{"compound": "Zr₂N", "space_group": "I4₁/amd, no. 141", "method": "DFT (r2SCAN)", "crystal density [g/cm³]": 6.62, "energy above the lowest-energy combination of other phases [meV per atom]": 5, "atomization energy per atom [eV/atom]": 6.76, "DOS at the Fermi level [per eV per atom]": 0.41}
{"compound": "WRu3", "space_group": "P63/mmc", "method": "DFT (r2SCAN)", "crystal density [g/cm³]": 14.40, "energy above the lowest-energy combination of other phases [meV per atom]": -3, "atomization energy per atom [eV/atom]": 6.77, "DOS at the Fermi level [per eV per atom]": 1.00}
{"compound": "YRh₂Ge₂", "space_group": "I4/mmm, no. 139", "method": "DFT (r2SCAN)", "crystal density [g/cm³]": 8.40, "energy above the lowest-energy combination of other phases [meV per atom]": -41, "atomization energy per atom [eV/atom]": 5.51, "DOS at the Fermi level [per eV per atom]": 0.48}
{"compound": "NbV2C", "space_group": "P63/mmc", "method": "DFT (r2SCAN)", "crystal density [g/cm³]": 6.72, "energy above the lowest-energy combination of other phases [meV per atom]": 142, "atomization energy per atom [eV/atom]": 6.15, "DOS at the Fermi level [per eV per atom]": 0.91}
{"compound": "GeSi₃", "space_group": "P4̄m2, no. 115", "method": "DFT (r2SCAN)", "crystal density [g/cm³]": 3.15, "energy above the lowest-energy combination of other phases [meV per atom]": 8, "atomization energy per atom [eV/atom]": 4.46}
{"compound": "LuFe2Co", "space_group": "R-3m", "method": "DFT (r2SCAN)", "crystal density [g/cm³]": 9.72, "energy above the lowest-energy combination of other phases [meV per atom]": 35, "atomization energy per atom [eV/atom]": 4.71, "DOS at the Fermi level [per eV per atom]": 0.42}
{"compound": "Cu₂MgGeSe₄", "space_group": "I4̄2m, no. 121", "method": "DFT (r2SCAN)", "crystal density [g/cm³]": 4.96, "energy above the lowest-energy combination of other phases [meV per atom]": 18, "atomization energy per atom [eV/atom]": 3.52}
{"compound": "Sr3CaS4", "space_group": "Cmmm", "method": "DFT (r2SCAN)", "crystal density [g/cm³]": 3.38, "energy above the lowest-energy combination of other phases [meV per atom]": 14, "atomization energy per atom [eV/atom]": 4.86}
{"compound": "Zr₂TaB₆", "space_group": "P6/mmm, no. 191", "method": "DFT (r2SCAN)", "crystal density [g/cm³]": 8.02, "energy above the lowest-energy combination of other phases [meV per atom]": 9, "DOS at the Fermi level [per eV per atom]": 0.19}
{"compound": "ZrTi₂Co₃", "space_group": "P4/mmm, no. 123", "method": "DFT (r2SCAN)", "crystal density [g/cm³]": 7.02, "energy above the lowest-energy combination of other phases [meV per atom]": 24, "atomization energy per atom [eV/atom]": 5.23, "DOS at the Fermi level [per eV per atom]": 0.54}
{"compound": "half-Heusler TiPtSn", "method": "DFT (r2SCAN)", "crystal density [g/cm³]": 10.13, "energy above the lowest-energy combination of other phases [meV per atom]": -257, "atomization energy per atom [eV/atom]": 5.45}
{"compound": "KC₃O₄N₃", "space_group": "C2/m, no. 12", "method": "r2SCAN+rVV10", "crystal density [g/cm³]": 2.30, "energy above the lowest-energy combination of other phases [meV per atom]": 688, "atomization energy per atom [eV/atom]": 4.88}
{"compound": "LiCdBO3", "space_group": "P-1", "lab value": "density 4.5 g/cm³ (α, triclinic)", "method": "r2SCAN+rVV10", "crystal density [g/cm³]": 4.57, "energy above the lowest-energy combination of other phases [meV per atom]": 2, "atomization energy per atom [eV/atom]": 5.14}
{"compound": "Mg₂Pd₅Cu", "space_group": "Pbam, no. 55", "method": "DFT (r2SCAN)", "crystal density [g/cm³]": 9.06, "energy above the lowest-energy combination of other phases [meV per atom]": 14, "atomization energy per atom [eV/atom]": 3.94, "DOS at the Fermi level [per eV per atom]": 0.45}
{"compound": "FeAl₅", "space_group": "I4/mcm, no. 140", "method": "DFT (r2SCAN)", "crystal density [g/cm³]": 3.37, "energy above the lowest-energy combination of other phases [meV per atom]": 53, "atomization energy per atom [eV/atom]": 3.87, "DOS at the Fermi level [per eV per atom]": 0.32}
{"compound": "HfTa₃C₄", "space_group": "R3̄m, no. 166", "method": "DFT (r2SCAN)", "crystal density [g/cm³]": 14.00, "energy above the lowest-energy combination of other phases [meV per atom]": 2, "atomization energy per atom [eV/atom]": 8.39, "DOS at the Fermi level [per eV per atom]": 0.27}
{"compound": "LaZnGe", "space_group": "P6₃/mmc, no. 194", "method": "DFT (r2SCAN)", "crystal density [g/cm³]": 6.63, "energy above the lowest-energy combination of other phases [meV per atom]": -68, "atomization energy per atom [eV/atom]": 3.90, "DOS at the Fermi level [per eV per atom]": 0.37}
{"compound": "cubic perovskite CsCaBr3", "space_group": "Pm-3m", "lab value": "CsCaBr3 (Pm-3m): density 3.72 g/cm³ (Eu2+-doped)", "method": "r2SCAN+rVV10", "crystal density [g/cm³]": 3.79, "energy above the lowest-energy combination of other phases [meV per atom]": -14, "atomization energy per atom [eV/atom]": 3.74}
{"compound": "Na₂₄Er₇SbBr₄₈", "space_group": "P1̄, no. 2", "method": "r2SCAN+rVV10", "crystal density [g/cm³]": 4.16, "energy above the lowest-energy combination of other phases [meV per atom]": 9}
{"compound": "Ge₂Se₃", "space_group": "R3̄m, no. 166", "method": "DFT (r2SCAN)", "crystal density [g/cm³]": 5.53, "energy above the lowest-energy combination of other phases [meV per atom]": 109, "atomization energy per atom [eV/atom]": 3.24, "DOS at the Fermi level [per eV per atom]": 0.47}
{"compound": "AgSc₈In₇F₄₈", "space_group": "R3̄, no. 148", "method": "DFT (r2SCAN)", "crystal density [g/cm³]": 3.77, "energy above the lowest-energy combination of other phases [meV per atom]": 8, "atomization energy per atom [eV/atom]": 4.89}
{"compound": "tetragonal Zr₂Cu", "method": "r2SCAN+rVV10", "crystal density [g/cm³]": 7.12, "energy above the lowest-energy combination of other phases [meV per atom]": -22, "atomization energy per atom [eV/atom]": 5.49, "DOS at the Fermi level [per eV per atom]": 0.52}
{"compound": "In₂BiP", "space_group": "I4̄2d, no. 122", "method": "r2SCAN+rVV10", "crystal density [g/cm³]": 6.29, "energy above the lowest-energy combination of other phases [meV per atom]": 37, "atomization energy per atom [eV/atom]": 3.00, "DOS at the Fermi level [per eV per atom]": 0.00}
{"compound": "Ba₂SrI₆", "space_group": "P6̄2m, no. 189", "method": "r2SCAN+rVV10", "crystal density [g/cm³]": 5.21, "energy above the lowest-energy combination of other phases [meV per atom]": -2, "atomization energy per atom [eV/atom]": 3.73}